Formula  Space group  System  Theory  Remark  Energy of formation [eV/atom]  expt.
V2Rh4O9  Pbam  -  PBE+U  -  -1.34  -
Sc2InGaO6  R3  R3 order with 12% unlike pairs  MACE-MPA-0 (machine-learned potential)  -  -2.74  -
WMoSb2Cl2  P-6m2  -  PET-OMat-S (machine-learned potential)  doubtful: it includes the strain energy of another functional's geometry  0.02  -
YNi3Ga2  P6/mmm  -  DFT (PBE)  -  -0.55  -
RhPtAl2  P4/mmm  -  SevenNet-l3i5 (machine-learned potential)  -  -1.04  -
InCuO  P-42m  -  DFT (PBEsol)  -  -0.37  -
Pb2SSe  R-3m  -  DFT (PBEsol)  -  -0.54  -
Sc2OSeTe  R3m  -  SevenNet-0 (machine-learned potential)  doubtful: it includes the strain energy of another functional's geometry  -1.97  -
Cd5S4Se  C2/m  -  SevenNet-l3i5 (machine-learned potential)  -  -0.50  -
Lu3In2P5  C2/m  -  DFT-LDA  -  -0.88  -
Sc6InN7  R-3m  -  DFT (PBE)  doubtful: it includes the strain energy of another functional's geometry  -1.81  -
Ru2FeV  Fm-3m  -  DFT (PBE)  -  -0.08  -
Mg4As2S  P-6m2  P-6m2 order with 50% unlike pairs  DFT (PBE)  -  -0.56  -
CdSiN2  R3m  -  vdW-DF-C09  -  -0.40  -
GeO  Cmc21  -  SevenNet-l3i5 (machine-learned potential)  doubtful: it includes the strain energy of another functional's geometry  -0.98  GeO (phase not stated): formation enthalpy -261.9 kJ/mol (298.15 K, brown form)
Cr2Nb4C3  P-3m1  -  PET-OMat-S (machine-learned potential)  -  -0.29  -
Y4Sb2Se3  P-43m  -  DFT (PBE)  -  -1.00  -
InGa2PBi2  I-4m2  -  PET-MAD-S 1.6 (machine-learned potential)  -  -0.07  -
ZnMnTe2  Pmmm  -  LAK  doubtful: it includes the strain energy of another functional's geometry  -0.24  -
TiFe2C  Fm-3m  -  DFT (PBEsol)  -  0.35  -
CdGe2HfO5  P3m1  -  DFT-LDA  doubtful: it includes the strain energy of another functional's geometry  -1.73  -
Bi2FeAlO6  R3  -  DFT (PBEsol)  not the ground state  -1.72  -
ZrSiGe2  R3m  -  PET-OMat-S (machine-learned potential)  -  0.25  -
FeMoPBi  P3m1  -  DFT (PBE)  doubtful: it includes the strain energy of another functional's geometry  0.05  -